We ran optB88-vdW on a sheet of FeBr2 (remark: doubtful) and found that its N(E) within ~0.2 eV of EF is 1.020 states/eV per atom.

We ran TPSS on HfZrN2 [P4/nmm] and found that its N(E) within ~0.2 eV of EF is 0.310 states/eV per atom.

When Heusler MnAu₂Al is calculated with DFT (PBEsol), the N(E) within ~0.2 eV of EF is 0.397 states/eV per atom, the average Fermi velocity is 7.890 10⁵ m/s, the spin polarization ratio near the Fermi energy is -26.28 % and the maximum local spin moment is 3.681 μB.

We ran DFT (PBE) on LiCuSn₂ [P-3m1] and found that its N(E) within ~0.2 eV of EF is 0.346 states/eV per atom and its average Fermi velocity is 9.201 10⁵ m/s.

We ran DFT (PBE) on CoCu₂ [Fm-3m] and found that its N(E) within ~0.2 eV of EF is 1.714 states/eV per atom, its average Fermi velocity is 1.539 10⁵ m/s, its spin polarization ratio near the Fermi energy is -77.38 % and its maximum local spin moment is 1.413 μB.

We ran DFT (r2SCAN) on Ta₂Nb₂C₃Si [R3m] (+1.5% strain along [0001], no Poisson relaxation) and found that its N(E) within ~0.2 eV of EF is 0.492 states/eV per atom.

When WC-type VC is calculated with DFT (LDA), the N(E) within ~0.2 eV of EF is 1.104 states/eV per atom, the average Fermi velocity is 2.523 10⁵ m/s and the maximum local spin moment is 0.001 μB.

When a 2D slab of NbOTe is calculated with PW91, the N(E) within ~0.2 eV of EF is 1.061 states/eV per atom.

When LiNiOS [P3m1] is calculated with DFT (PBE), the N(E) within ~0.2 eV of EF is 0.530 states/eV per atom and the average Fermi velocity is 3.063 10⁵ m/s.

We ran DFT (PBE) on CoAu3 [Pm-3m] (remark: not the ground state) and found that its N(E) within ~0.2 eV of EF is 1.084 states/eV per atom, its average Fermi velocity is 2.685 10⁵ m/s, its spin polarization ratio near the Fermi energy is -70.99 % and its maximum local spin moment is 1.783 μB.

When Re₃As₂S₃ [P-62m] is calculated with DFT (PBEsol), the N(E) within ~0.2 eV of EF is 0.596 states/eV per atom.

We ran DFT (PBE) on Ge₂SiC [P-4m2] (-1% isotropic strain within the (001) plane) and found that its N(E) within ~0.2 eV of EF is 0.071 states/eV per atom, its strain energy per atom is 2.175 meV atom⁻¹ and its average in-plane stress (tensile positive) is -2.014 GPa.